Task: estimate the PBE result for germanium(IV) oxide (space group #20) (+2% biaxial strain in the (001) plane).
Answer: average electron effective mass 0.70 mₑ

Q: What does PBEsol give for KSrHfBiO6 (space group F-43m) (+2.25% biaxial strain in the (001) plane, other dimensions held)?
A: The average electron effective mass is 0.28 mₑ.

Q: What does PBE give for NaBaZrBiO6 (space group P42/mmc) (remark: doubtful)?
A: The average electron effective mass is 0.33 mₑ.

Q: What does PBE give for AlGaO6Se (space group #113)?
A: The average electron effective mass is 0.26 mₑ.

Task: estimate the PBE result for N2OZr2 (space group #139) (remark: doubtful).
Answer: average electron effective mass 0.34 mₑ

Task: estimate the PBE result for Cd4HgS4Se (space group #119).
Answer: average electron effective mass 0.09 mₑ

Q: What does PBE give for SnC (space group R3m) (+1.5% biaxial strain in the (0001) plane, other dimensions held)?
A: The average electron effective mass is 0.05 mₑ.

Task: estimate the PBEsol result for BaHf3O9Sr2 (space group #164) (on the lattice of BaSr2Ti3O9).
Answer: average electron effective mass 0.41 mₑ

Task: estimate the PBE result for AsBiF12Li2 (space group #2) (+1% uniaxial strain along [001]).
Answer: average electron effective mass 2.02 mₑ

Q: What does PBE give for Sn2FeNbO6 (space group Amm2) (remark: doubtful: the gap is so narrow that the bands may be inverted)?
A: The average electron effective mass is 1.84 mₑ.

Q: What does rev-vdW-DF2 give for GeO4Sn2Zn (space group #8)?
A: The average electron effective mass is 0.90 mₑ.

Q: What does PBE give for CrLiS2 (space group #12)?
A: The average electron effective mass is 0.69 mₑ.

Task: estimate the GLLB-SC result for a 2D sheet of dibismuth tritelluride (+1% uniaxial strain along a shortest lattice vector).
Answer: average electron effective mass 0.11 mₑ

Q: What does PBE give for lutetium orthoniobate (space group #115) (remark: doubtful)?
A: The average electron effective mass is 0.63 mₑ.

Task: estimate the PBE result for AgLiNbO6Ta (space group #5).
Answer: average electron effective mass 1.20 mₑ

Q: What does PBE+D3(BJ) give for AuCl2Li (space group #166) (on the lattice of LiAgCl2)?
A: The average electron effective mass is 0.36 mₑ.